Simulation summary

When Sc4Ni3Ga in R-3m is calculated with r2SCAN, the mean imaginary part of the interband dielectric function from 800 to 2500 nm is 23.
When orthorhombic Y₃Pd₂Ga₉ in No. 71 is calculated with r2SCAN, the mean imaginary part of the interband dielectric function from 800 to 2500 nm is 39.
When orthorhombic La₂SnSe in No. 63 is calculated with r2SCAN+rVV10, the mean imaginary part of the interband dielectric function from 800 to 2500 nm is 21.
We ran r2SCAN on monoclinic Cu₈Au₂Ge in No. 12 and found that its mean imaginary part of the interband dielectric function from 800 to 2500 nm is 44.
We ran r2SCAN on monoclinic Sr₂Ir₂Ga₂B in No. 12 and found that its mean imaginary part of the interband dielectric function from 800 to 2500 nm is 19.
When monoclinic Sr₃Mg₂Bi₄ in No. 12 is calculated with r2SCAN+rVV10, the mean imaginary part of the interband dielectric function from 800 to 2500 nm is 2.3.
When Fe3Co4 in R-3m is calculated with r2SCAN, the mean imaginary part of the interband dielectric function from 800 to 2500 nm is 22.
When orthorhombic ZrPtGa₂ in No. 63 is calculated with r2SCAN, the mean imaginary part of the interband dielectric function from 800 to 2500 nm is 22.
We ran r2SCAN on NbW5Mo4 in P4/mmm and found that its mean imaginary part of the interband dielectric function from 800 to 2500 nm is 32.
We ran r2SCAN on Y4GeAs2S in P2/m and found that its mean imaginary part of the interband dielectric function from 800 to 2500 nm is 14.
We ran r2SCAN on tetragonal CaRhAs₂ in No. 129 and found that its mean imaginary part of the interband dielectric function from 800 to 2500 nm is 26.
When orthorhombic ScTa₃C₄ in No. 65 is calculated with r2SCAN, the mean imaginary part of the interband dielectric function from 800 to 2500 nm is 14.
When tetragonal RhIr₃ in No. 139 is calculated with r2SCAN, the mean imaginary part of the interband dielectric function from 800 to 2500 nm is 60.
When orthorhombic Ti₂PdC in No. 63 is calculated with r2SCAN, the mean imaginary part of the interband dielectric function from 800 to 2500 nm is 34.
We ran r2SCAN on Hf2InB in R-3m and found that its mean imaginary part of the interband dielectric function from 800 to 2500 nm is 21.
We ran r2SCAN on tetragonal LaPd₂B₂C in No. 139 and found that its mean imaginary part of the interband dielectric function from 800 to 2500 nm is 12.
When Ca3PtAl3Ge2 in P-62m is calculated with r2SCAN, the mean imaginary part of the interband dielectric function from 800 to 2500 nm is 13.
We ran r2SCAN on tetragonal SrHfPt in No. 129 and found that its mean imaginary part of the interband dielectric function from 800 to 2500 nm is 12.
We ran r2SCAN on hexagonal Y₃Rh₂PtIn₃ in No. 189 and found that its mean imaginary part of the interband dielectric function from 800 to 2500 nm is 39.
When monoclinic Ru₂SbTe₃ in No. 6 is calculated with r2SCAN, the mean imaginary part of the interband dielectric function from 800 to 2500 nm is 8.0.
When orthorhombic La₃P₂Se in No. 71 is calculated with r2SCAN+rVV10, the mean imaginary part of the interband dielectric function from 800 to 2500 nm is 0.24.
We ran r2SCAN on hexagonal NbCoRu in No. 194 and found that its mean imaginary part of the interband dielectric function from 800 to 2500 nm is 34.
We ran r2SCAN on tetragonal Pt₂Au in No. 139 and found that its mean imaginary part of the interband dielectric function from 800 to 2500 nm is 54.
We ran r2SCAN on rhombohedral V₇W₆ in No. 166 and found that its mean imaginary part of the interband dielectric function from 800 to 2500 nm is 47.
When orthorhombic YAlSn in No. 63 is calculated with r2SCAN, the mean imaginary part of the interband dielectric function from 800 to 2500 nm is 29.
When orthorhombic La₂CuSi in No. 38 is calculated with r2SCAN, the mean imaginary part of the interband dielectric function from 800 to 2500 nm is 34.
When orthorhombic Pt₂Cu₂P in No. 37 is calculated with r2SCAN, the mean imaginary part of the interband dielectric function from 800 to 2500 nm is 28.
When NbV2Si in Cmcm is calculated with r2SCAN, the mean imaginary part of the interband dielectric function from 800 to 2500 nm is 41.
We ran r2SCAN on ZrTiV4 in I-4m2 and found that its mean imaginary part of the interband dielectric function from 800 to 2500 nm is 51.
When orthorhombic BaGe in No. 63 is calculated with r2SCAN, the mean imaginary part of the interband dielectric function from 800 to 2500 nm is 11.
We ran r2SCAN on Ni2GaP in P21/c and found that its mean imaginary part of the interband dielectric function from 800 to 2500 nm is 32.
We ran r2SCAN on hexagonal YNb₆Sn₆ in No. 191 and found that its mean imaginary part of the interband dielectric function from 800 to 2500 nm is 43.